DFT results

1. amorphous InGaZnO4, O atom (bonded to 2 In and 2 Ga; 2.35 Å from the defect) at interstitial H (charge +1; as a hydroxyl; nearest metals Ga at 2.4 Å, Zn at 2.4 Å, Zn at 2.5 Å, Zn at 2.8 Å and Ga at 2.9 Å): HSE06 on r2SCAN geometries (remark: such values missed their lab check; a learned potential made the glass) C_Q (e²qQ/h) of ¹⁷O 2.82 MHz
2. amorphous In-Zn-O with In:Zn = 1:1, O atom (bonded to 3 In and 1 Zn; 2.63 Å from the defect) at an O vacancy (charge 0; the missing O was bonded to 4 In; nearest metals In at 1.9 Å, In at 2.1 Å, In at 2.2 Å, In at 2.4 Å and Zn at 3.5 Å): DFT (r2SCAN) (remark: such values missed their lab check; a learned potential made the glass; it may ionize in a larger cell) C_Q (e²qQ/h) of ¹⁷O 2.65 MHz, asymmetry ηQ of the quadrupole coupling tensor 0.58
3. a-In–Ga–Zn–O with cation ratio In:Ga:Zn = 3:1:2, O atom (bonded to 2 In and 1 Zn; 3.31 Å from the defect) at interstitial H (charge -1; as a hydroxyl; nearest metals Ga at 2.4 Å, In at 2.6 Å, In at 2.7 Å, Zn at 3.3 Å and In at 3.6 Å): DFT (r2SCAN) (remark: such values missed their lab check; a learned potential made the glass; it may ionize in a larger cell; metals trap two of the electrons, and in HSE06 such forms are almost never as stable as charge +1) C_Q (e²qQ/h) of ¹⁷O 4.22 MHz, asymmetry ηQ of the quadrupole coupling tensor 0.57